DFT results

Within DFT-r2SCAN, tungsten on the niobium site (WNb) in rhombohedral KNbO3 (1 in 7) is found to have a calculated largest spacing between adjacent energy levels near the Fermi level of 1.873 eV and a calculated HOMO-LUMO energy gap ΔEHL of 0.000 eV.
A neutral O vacancy (site 3 of 3) in Na2Sb4O11 (space group R-3c) (34-atom cell) was studied in DFT-r2SCAN, where its calculated largest spacing between adjacent energy levels near the Fermi level equals 1.262 eV and its calculated HOMO-LUMO energy gap ΔEHL equals 1.262 eV.
Within HSE06@PBE, C substituting for N in willemite-II Si3N4 (space group I-43d) (1 in 16) is found to have a calculated largest spacing between adjacent energy levels near the Fermi level of 2.400 eV, a calculated HOMO-LUMO energy gap ΔEHL of 2.255 eV, a total spin moment ms of the cell of 1 μB and a largest on-site spin moment of 0.221 μB. In the lab, undoped Si3N4 (amorphous) shows a band gap of 5.0 eV (298 K).
Within DFT-PBE, ordered In0.5Al0.5As (space group R3m) is found to have a calculated largest spacing between adjacent energy levels near the Fermi level of 0.352 eV and a calculated HOMO-LUMO energy gap ΔEHL of 0.352 eV.
Within DFT-r2SCAN, a neutral nitrogen interstitial (N_i) in Lu3InN4 (space group C2/m) (32-atom cell) is found to have a calculated largest spacing between adjacent energy levels near the Fermi level of 0.656 eV and a calculated HOMO-LUMO energy gap ΔEHL of 0.241 eV.
Aluminum on the silicon site (AlSi) (site 2 of 4) in SiO2 (space group C2) (12.5% Al) was studied in HSE06+D3(BJ), where its calculated largest spacing between adjacent energy levels near the Fermi level equals 6.478 eV, its calculated HOMO-LUMO energy gap ΔEHL equals 0.508 eV, its total spin moment ms of the cell equals 1 μB and its largest on-site spin moment equals 0.251 μB. Experimentally, undoped SiO2 (hexagonal, P3121) has a band gap of 8.9 eV (direct).
Within HSE06@PBE, Al3PAs2 (space group I-4m2) is found to have a calculated largest spacing between adjacent energy levels near the Fermi level of 2.106 eV and a calculated HOMO-LUMO energy gap ΔEHL of 2.106 eV.
A neutral cadmium vacancy defect (VCd) (site 4 of 4) in ordered Cd0.5Zn0.5S (space group P3m1) (48-atom cell) was studied in DFT-PBE (remark: doubtful: the moment doesn't fit the electron count, so bands are partly filled on this k-mesh), where its calculated largest spacing between adjacent energy levels near the Fermi level equals 0.941 eV and its calculated HOMO-LUMO energy gap ΔEHL equals 0.000 eV.